DFT results

initially bare Rh(100), after adsorbing 7.0 F per nm², 1.15 nm² cell by r2SCAN+rVV10 (remark: from a provisional projection; its electronic state is in doubt) → mean ICOHP of the intact back bonds to Rh before the modification (surface Rh bonded to 1 F of the added atoms) -1.33 eV, mean ICOHP of the intact back bonds to Rh after the modification (surface Rh bonded to 1 F of the added atoms) -1.23 eV